Simulation summary

A neutral O atom on C's site in 4H-SiC(112̄0) with hydrogen surface termination (1.07 nm² cell) was studied in HSE06-D3(BJ)//r2SCAN+rVV10 (remark: r2SCAN+rVV10 missed its lab check; the dopant has lost some of that site's bonds), where its ΔE_seg from layer 5 to layer 3 (negative = favourable) equals -0.15 eV.